DFT results

NiPtSi2 in Pmn2_1 by DFT (PBEsol) → transverse acoustic velocity vT in polycrystalline form 2.899 km s⁻¹, elastic Debye temperature θD 406.1 K
In2Al2GaP3S3 in Pmm2 by PET-MAD-S 1.6 (machine-learned potential) → transverse acoustic velocity vT in polycrystalline form 2.736 km s⁻¹, elastic Debye temperature θD 317.9 K
LaCu2AsP in Cmcm by MACE-MPA-0 (machine-learned potential) → transverse acoustic velocity vT in polycrystalline form 2.159 km s⁻¹, elastic Debye temperature θD 275.7 K
TiAl3Cu12 in Fmm2 by PET-MAD-S 1.6 (machine-learned potential) → transverse acoustic velocity vT in polycrystalline form 2.861 km s⁻¹, elastic Debye temperature θD 413.6 K
Al3Ga3P5As in P1 by HSE06 hybrid DFT → transverse acoustic velocity vT in polycrystalline form 3.896 km s⁻¹, elastic Debye temperature θD 467.7 K
Cd2Zn4STe2Se3 in Cm by PET-OMat-S (machine-learned potential) → transverse acoustic velocity vT in polycrystalline form 2.013 km s⁻¹, elastic Debye temperature θD 223.4 K
BaAu2SnS4 in I222 by DFT (PBEsol) → transverse acoustic velocity vT in polycrystalline form 1.281 km s⁻¹, elastic Debye temperature θD 146.0 K
LaYNi7 in R3m by MACE-MPA-0 (machine-learned potential) → transverse acoustic velocity vT in polycrystalline form 2.537 km s⁻¹, elastic Debye temperature θD 345.2 K
Ti2Pt2CoCu3 in Pm by PET-OMat-S (machine-learned potential) → transverse acoustic velocity vT in polycrystalline form 2.439 km s⁻¹, elastic Debye temperature θD 341.4 K
MgAg2SnTe2Se2 in Fmm2 by SevenNet-l3i5 (machine-learned potential) → transverse acoustic velocity vT in polycrystalline form 1.471 km s⁻¹, elastic Debye temperature θD 156.6 K
Mg3CdSn2O8 in Pm by DFT (PBEsol) → transverse acoustic velocity vT in polycrystalline form 3.487 km s⁻¹, elastic Debye temperature θD 510.0 K
Cd4Zn2Se3STe2 in Cm by Stillinger-Weber (force field) → transverse acoustic velocity vT in polycrystalline form 2.213 km s⁻¹, elastic Debye temperature θD 244.6 K
MgScRuIrZn2 in P1 by PET-OMat-S (machine-learned potential) → transverse acoustic velocity vT in polycrystalline form 2.375 km s⁻¹, elastic Debye temperature θD 316.8 K
ordered Hf0.75Zr1.25Au2In in Amm2 by r2SCAN meta-GGA → transverse acoustic velocity vT in polycrystalline form 2.205 km s⁻¹, elastic Debye temperature θD 269.7 K
ordered Sr0.5Ca1.5CuSb in P-4m2 by SevenNet-l3i5+D3(BJ) (machine-learned potential) → transverse acoustic velocity vT in polycrystalline form 1.717 km s⁻¹, elastic Debye temperature θD 195.5 K
Au2Cu4MgZn in C222 by PET-MAD-S 1.6 (machine-learned potential) → transverse acoustic velocity vT in polycrystalline form 1.926 km s⁻¹, elastic Debye temperature θD 267.6 K
Hf6InGaN in P3m1 by PET-OMAD-S (machine-learned potential) → transverse acoustic velocity vT in polycrystalline form 2.009 km s⁻¹, elastic Debye temperature θD 253.5 K
Ta2RuRhGaAl in Amm2 by DFT (PBEsol) (remark: doubtful: it relaxed to a cell whose proportions differ from the given one's by over 8%) → transverse acoustic velocity vT in polycrystalline form 2.371 km s⁻¹, elastic Debye temperature θD 322.7 K
Mg4Rh8Al3Si in Pm-3m by MACE-MPA-0 (machine-learned potential) → transverse acoustic velocity vT in polycrystalline form 3.431 km s⁻¹, elastic Debye temperature θD 470.3 K
ordered In0.25Al0.75As0.5P0.5 in Pmm2 by r2SCAN meta-GGA → transverse acoustic velocity vT in polycrystalline form 3.437 km s⁻¹, elastic Debye temperature θD 401.0 K
Y3LuS4Te2 in C2 by PET-OMat-S (machine-learned potential) → transverse acoustic velocity vT in polycrystalline form 2.231 km s⁻¹, elastic Debye temperature θD 238.6 K
ordered Cd0.75Hg0.25Se0.25S0.75 in Amm2 by PET-OMat-S (machine-learned potential) → transverse acoustic velocity vT in polycrystalline form 1.760 km s⁻¹, elastic Debye temperature θD 195.7 K
ordered USi0.5Ge0.5O4 in I-4 by MACE-MPA-0 (machine-learned potential) → transverse acoustic velocity vT in polycrystalline form 2.796 km s⁻¹, elastic Debye temperature θD 409.6 K
SrLa3MgIn3 in R3m by PET-MAD-S 1.6 (machine-learned potential) → transverse acoustic velocity vT in polycrystalline form 1.652 km s⁻¹, elastic Debye temperature θD 174.6 K
Ag6Ga4Al2Se9S3 in P1 by PET-OMat-S+D3(BJ) (machine-learned potential) → transverse acoustic velocity vT in polycrystalline form 1.760 km s⁻¹, elastic Debye temperature θD 205.5 K
LiAl2In3S4Se4 in P-4 by PET-OMAD-S (machine-learned potential) → transverse acoustic velocity vT in polycrystalline form 2.026 km s⁻¹, elastic Debye temperature θD 231.3 K
InGa4Sb5 in Imm2 by MACE-MPA-0+D3(BJ) (machine-learned potential) → transverse acoustic velocity vT in polycrystalline form 2.057 km s⁻¹, elastic Debye temperature θD 220.7 K
ordered Al0.5Ga1.5Ge2O7 in P1 by SevenNet-l3i5 (machine-learned potential) → transverse acoustic velocity vT in polycrystalline form 3.336 km s⁻¹, elastic Debye temperature θD 477.9 K
Mn2Rh3Sb in P-3m1 by DFT (PBEsol) → transverse acoustic velocity vT in polycrystalline form 1.855 km s⁻¹, elastic Debye temperature θD 256.5 K
Ca2LaInSeS3 in Pm by DFT (PBEsol) → transverse acoustic velocity vT in polycrystalline form 2.387 km s⁻¹, elastic Debye temperature θD 270.6 K
TiMo2W3PtAl in P1 by MACE-MPA-0 (machine-learned potential) → transverse acoustic velocity vT in polycrystalline form 2.857 km s⁻¹, elastic Debye temperature θD 380.6 K
TiSnSi2O8 in Pmmm by DFT (PBEsol) → transverse acoustic velocity vT in polycrystalline form 4.983 km s⁻¹, elastic Debye temperature θD 775.1 K